Simulation summary

| compound | space group | case | theory | remark | result | expt. |
|---|---|---|---|---|---|---|
| HgCoC4N4S4 | C2 | - | r2SCAN | - | a 15.70 Å; unit-cell edge length b 4.590 Å; unit cell dimension c 11.10 Å | - |
| Cs2Ge2Hg3S8 | P-1 | (110) face, 8.0 Å film | r2SCAN+SOC | doubtful: it includes the strain energy of another functional's geometry | specific surface energy 0.24 J/m2 | - |
| Ga3InS6 | P1 | - | HSE03 | - | threshold energy for strong absorption (10 per micrometer) 3.832 eV; reflectance R at λ = 589 nm 18.52 %; index of refraction at 589 nm 2.511; imaginary part of the refractive index at 589 nm 0.000; index of refraction at 193 nm 2.629; imaginary part of the refractive index at 193 nm 1.646 | - |
| BeHgS3Zn | Imm2 | phosphorus incorporated on the sulfur sublattice (PS) (next to 2 Be), 1 in 15 | PBEsol | - | total magnetic moment per cell 0.926 Bohr magnetons; largest local magnetic moment (spin contribution) 0.168 Bohr magnetons | - |
| Ge11Si3Sn2 | Pm | neutral silicon-on-germanium antisite (SiGe) (site 5 of 11), 32-atom cell, from the pure elements | MACE-MPA-0 (machine-learned potential) | - | formation energy E_f 0.10 eV | - |
| MnS2Se4Ti2 | C2/m | - | HSE06 | doubtful: it includes the strain energy of another functional's geometry | mixing enthalpy with respect to C2/m Ti2MnSe6 and C2/m Ti2MnS6 -1.437 meV/atom | - |
| Ta2O5 | Pmmn | Zr substituting for Ta, 25% Zr | LDA | - | calculated largest energy gap near the Fermi level 1.934 eV; calculated highest occupied to lowest unoccupied eigenvalue gap 0.000 eV | undoped Ta2O5 (phase not stated): band gap 4.2 eV (300 K) |
| Al12Re | Im-3 | (001) face, 11.2 Å film | PBEsol | - | workfunction 4.02 eV | - |
| WSnS4 | Pmmn | - | rVV10 | - | B0 38 GPa | - |
| Mg2N4SiSn | P21 | neutral missing nitrogen atom (VN) (site 1 of 4), 32-atom cell | PBEsol | - | total magnetic moment per cell 0.995 Bohr magnetons; largest local magnetic moment (spin contribution) 0.088 Bohr magnetons | - |
| TiSn4S5Se5 | Cm | sheet, 2 layers | r2SCAN+D3(BJ) | doubtful | ionisation energy 6.21 eV | - |
| AsTeU | P4/nmm | (100) face, 6.1 Å film | LDA | - | net magnetic moment μ 0.78 Bohr magnetons per atom | - |
| Al2CoFe | Pmma | germanium incorporated on the aluminum sublattice (GeAl) (next to 2 Co and 6 Fe), 1 in 16 | r2SCAN | doubtful: the cells may be in different spin or electronic states, so their differences needn't come from the stated change | density of electronic states g(E) within roughly 0.4 eV on either side of the Fermi level 0.512 states/eV per atom; near-EF spin polarization 0.03 %; total magnetic moment per cell 2.416 Bohr magnetons; largest local magnetic moment (spin contribution) 1.885 Bohr magnetons | - |
| HfS2Se2Zr | Cm | isolated sheet, 2 layers | sX-LDA | doubtful | ionisation energy 6.38 eV | - |
| Mg2O3Zn | P4/nmm | (001) face, 12.7 Å film | r2SCAN | - | ionisation energy 5.07 eV | - |
| BiSn2Sr2 | Cmmm | - | PBEsol | - | density of electronic states g(E) within roughly 0.2 eV on either side of the Fermi level 0.366 states/eV per atom | - |
| HfZrCS | P-6m2 | Se substituting for S (next to 6 Hf), 1 in 8 | r2SCAN+D3(BJ) | - | ΔE_sub 0.94 eV | - |
| Hf3IrRu2 | P4/mmm | neutral ruthenium-on-iridium antisite (RuIr), 24-atom cell | r2SCAN | - | mean outward relaxation of the nearest neighbours around the defect -0.012 Å; largest host-atom relaxation distance 0.012 Å | - |
| BaLi2Sb2Sr | P-3m1 | (11-20) face, 9.7 Å film | HISS | - | calculated smallest valence-to-conduction band gap at the same k-point 1.691 eV | - |
| CdSnTe4Zn2 | I-4 | - | r2SCAN | - | formation enthalpy -0.37 eV/atom | - |
| MnNi4P3Y2 | P-4m2 | rhenium incorporated on the manganese sublattice (ReMn), 1 in 4 | SevenNet-0 (machine-learned potential) | - | ΔE_sub 0.54 eV | - |
| La2Pd3AlSi4 | P-4m2 | neutral Si-on-Pd antisite (5-fold site), 30-atom cell | r2SCAN | - | density of electronic states g(E) within roughly 0.4 eV on either side of the Fermi level 0.297 states/eV per atom | - |
| RbKLu2P2O | I4mm | - | HSE06 | - | calculated band gap Eg 0.93 eV | - |
| ReO3-type AlF3 | - | gallium incorporated on the aluminum sublattice (GaAl), 1 in 16 | r2SCAN+rVV10 | - | ΔE_sub 4.09 eV | - |